r²SCAN gives Y8C3OSe3 (space group R-3m) a bare conduction-electron plasma energy E_p of 2.73 eV, a smallest principal Drude plasma energy ħω_p of 2.07 eV, a first (lowest) plasmon energy of 13.33 eV, an α_s (opaque sample) of 65 %, a daylight transmittance of a 10 nm film of 45 % and a hyperbolic bandwidth of 0.00 eV. r²SCAN gives LaPaPt2Ge2 (space group P-3m1, no. 164) a bare conduction-electron plasma energy E_p of 1.51 eV, a smallest principal Drude plasma energy ħω_p of 0.95 eV, a first (lowest) plasmon energy of 14.88 eV, an α_s (opaque sample) of 51 %, a daylight transmittance of a 10 nm film of 31 % and a hyperbolic bandwidth of 0.00 eV. r²SCAN gives Y5Ni2Al3 (space group Cmcm, no. 63) a bare conduction-electron plasma energy E_p of 2.00 eV, a smallest principal Drude plasma energy ħω_p of 1.63 eV, a first (lowest) plasmon energy of 13.15 eV, a negative of the ratio of the real to the imaginary part of the permittivity at 633 nm of 0.09, an α_s (opaque sample) of 44 % and a daylight transmittance of a 10 nm film of 29 %. r²SCAN gives La2IrSn8 (space group P4/mmm, no. 123) a bare conduction-electron plasma energy E_p of 3.42 eV, a smallest principal Drude plasma energy ħω_p of 2.60 eV, a first (lowest) plasmon energy of 14.00 eV, a negative of the ratio of the real to the imaginary part of the permittivity at 633 nm of 0.42, an α_s (opaque sample) of 31 % and a daylight transmittance of a 10 nm film of 16 %.